Calculated properties

the study of adsorption in BEEF-vdW (on RPBE's structures) predicts that the (001) face of orthorhombic WPt3 [Pmmn, #59] (slab: large) has a Bayesian error estimate σ for the adsorption energy of carbon (BEEF-vdW) of 0.24 eV, a Bayesian error estimate σ for the adsorption energy of oxygen (BEEF-vdW) of 0.51 eV and a BEEF-vdW ensemble uncertainty in the adsorption energy difference between C and O of 0.66 eV.
the study of adsorption in BEEF-vdW (on RPBE's structures) predicts that the (112) face of D022 VPt3 (slab: large) has a Bayesian error estimate σ for the adsorption energy of carbon (BEEF-vdW) of 0.36 eV, a Bayesian error estimate σ for the adsorption energy of oxygen (BEEF-vdW) of 0.22 eV and a BEEF-vdW ensemble uncertainty in the adsorption energy difference between C and O of 0.39 eV.